Simulation summary

crystal	case	functional	remark	result
loss of one H atom from adsorbed CH3CCH to the surface, forming CH3CC* and H*, on Al-terminated Ni2Al3(10-11)	-	harmonic transition-state theory on r²SCAN+rVV10//rev-vdW-DF2	the same calculation in rev-vdW-DF2 missed its lab check on barriers	log10 of the forward rate coefficient in s⁻¹ at 200 °C -0.8; log10 of the forward rate coefficient in s⁻¹ at 300 °C 1.7; log10 of the forward rate coefficient in s⁻¹ at 400 °C 3.5; log10 kb (s⁻¹ per site, unit coverages) at 300 °C 3.8; log10 of the reactive sticking coefficient at 300 °C 0.0
the reaction CCHCHCHCC* → CCHCHCHC* + C* on Pt(111)	-	harmonic transition-state theory on optB88-vdW//rev-vdW-DF2	the same calculation in rev-vdW-DF2 missed its lab check on barriers	log10 of the forward rate coefficient in s⁻¹ at 200 °C 0.2; log10 of the forward rate coefficient in s⁻¹ at 300 °C 2.5; log10 of the forward rate coefficient in s⁻¹ at 400 °C 4.0; log10 kb (s⁻¹ per site, unit coverages) at 300 °C -1.1
reaction TiCpCl3* → TiCl3* + (Cp)* on Al-terminated γ-TiAl(110) precovered with 7.3 CH3 per nm²	slab cell with a surface area of 1.37 nm²	harmonic transition-state theory on r²SCAN+rVV10//rev-vdW-DF2	the same calculation in rev-vdW-DF2 missed its lab check on clean surfaces' barriers; the surface itself rearranges; the energy of spin polarization is rev-vdW-DF2's; the layer rearranges into a lower form than its reference; the saddle has no imaginary mode on a rigid slab; the program warned about an electronic state; counts from the reactant's rearranged layer; a lower path may have been missed; DFT didn't follow the whole path; the slab's lower magnetic state isn't used; may be too fast, as any rise to the separated fragments isn't counted	log10 of the forward rate coefficient in s⁻¹ at 200 °C -4.7; log10 of the forward rate coefficient in s⁻¹ at 300 °C -1.5; log10 of the forward rate coefficient in s⁻¹ at 400 °C 0.7
dissociation of Ru(CH2CHCHCH2)(CO)3* into Ru(CO)3* and CH2CHCHCH2* on the Ru(0001) surface precovered with CH2CHCHCH2 at 1.9 nm⁻²	slab cell with a surface area of 1.59 nm²	harmonic transition-state theory on optB88-vdW//rev-vdW-DF2	the same calculation in rev-vdW-DF2 missed its lab check on clean surfaces' barriers; a ligand is bound by another atom than usual; may be too fast, as any rise to the separated fragments isn't counted	log10 of the forward rate coefficient in s⁻¹ at 200 °C 2.7; log10 of the forward rate coefficient in s⁻¹ at 300 °C 4.5; log10 of the forward rate coefficient in s⁻¹ at 400 °C 5.8
reaction MoCp2* → Mo(Cp)* + (Cp)* on Si-terminated Mo3Si(110)	-	harmonic transition-state theory on rev-vdW-DF2	this method missed its lab check on barriers; an adsorbate's ring lies on the surface, and has nearly left its metal	log10 of the forward rate coefficient in s⁻¹ at 200 °C 10.3; log10 of the forward rate coefficient in s⁻¹ at 300 °C 10.8; log10 of the forward rate coefficient in s⁻¹ at 400 °C 11.2
c-[CCCHCHCH]* → CCHCHCHC* on Rh(100)	-	harmonic transition-state theory on RPBE//rev-vdW-DF2	-	log10 of the forward rate coefficient in s⁻¹ at 200 °C 7.2; log10 of the forward rate coefficient in s⁻¹ at 300 °C 8.5; log10 of the forward rate coefficient in s⁻¹ at 400 °C 9.3; common logarithm of the rate constant of the back reaction in s⁻¹ at 300 °C 2.4
the reaction Hf(NH)F2* → Hf(NH)F* + F* on Hf/N-terminated HfN(100)	-	harmonic transition-state theory on r²SCAN+rVV10//rev-vdW-DF2	the same calculation in rev-vdW-DF2 missed its lab check on barriers	log10 of the forward rate coefficient in s⁻¹ at 200 °C 3.2; log10 of the forward rate coefficient in s⁻¹ at 300 °C 4.8; log10 of the forward rate coefficient in s⁻¹ at 400 °C 5.9; log10 kb (s⁻¹ per site, unit coverages) at 300 °C 4.6
CH3CH(CH3)OH* → CH3CH(CH3)O* + H* on Mo(110) already carrying 5.3 × 10¹⁴ I adatoms/cm²	slab cell with a surface area of 1.12 nm²	harmonic transition-state theory on RPBE//rev-vdW-DF2	may be too fast, as any rise to the separated fragments isn't counted; the reactant is unbound in this method, so this means little	log10 of the forward rate coefficient in s⁻¹ at 200 °C 7.9; log10 of the forward rate coefficient in s⁻¹ at 300 °C 8.7; log10 of the forward rate coefficient in s⁻¹ at 400 °C 9.3